1. Si, substitutional Au paired with substitutional Al (AuSi–AlSi), net magnetization 2 μB (q = 0), 1 μB (q = -1): HSE06 (remark: the spin is unsure) mass-weighted lattice relaxation ΔQ between the 0 and -1 charge states 2.35 amu^½ Å, max. atomic displacement, 0/-1 0.12 Å
2. zinc-blende GaAs in F-43m, P on Ga's site, net spin 1 μB at charge +1 and 0 μB at charge 0, in a metastable form at charge 0: HISS (remark: the same atoms are lower as another defect) mass-weighted lattice relaxation ΔQ between the +1 and 0 charge states 1.92 amu^½ Å, max. atomic displacement, +1/0 0.09 Å